Computed values

rev-vdW-DF2 gives the reaction Rh(CO)* → Rh* + CO* on Rh(111) precovered with 9.9 AlCl per nm² (1.01 nm² surface supercell) a rhodium-carbon distance in the activated complex (bond being broken) of 2.69 Å, an imaginary frequency of the transition state (magnitude, rigid slab) of 128 cm^-1, a transition-state net Bader charge of the adsorbate of -1.05 e and a ΔZPE‡ (forward) of -0.07 eV.